At the r²SCAN level, NaCu2PSe4 (I-42m) shows a ⟨V_Bader⟩(Na) of 10.1 Å3, a ⟨V_Bader⟩(Cu) of 16.0 Å3, a ⟨V_Bader⟩(P) of 15.5 Å3 and a ⟨V_Bader⟩(Se) of 30.3 Å3.
According to r²SCAN, LaEuZr2O7 (lanthanum europium zirconium oxide) (Imma) has a ⟨V_Bader⟩(La) of 18.0 Å3, a ⟨V_Bader⟩(Eu) of 15.5 Å3, a ⟨V_Bader⟩(Zr) of 10.1 Å3 and a ⟨V_Bader⟩(O) of 14.3 Å3.
According to r2SCAN+rVV10, NaCaAcCl6 (P-31c) has a ⟨V_Bader⟩(Na) of 9.9 Å3, a ⟨V_Bader⟩(Ca) of 13.0 Å3, a ⟨V_Bader⟩(Ac) of 24.8 Å3 and a ⟨V_Bader⟩(Cl) of 35.7 Å3.
At the r2SCAN+U level, Ni2Fe3P6TeO24 (R3) shows a ⟨V_Bader⟩(Ni) of 10.3 Å3, a ⟨V_Bader⟩(Fe) of 7.5 Å3, a ⟨V_Bader⟩(P) of 2.8 Å3, a ⟨V_Bader⟩(Te) of 12.3 Å3 and a ⟨V_Bader⟩(O) of 15.0 Å3.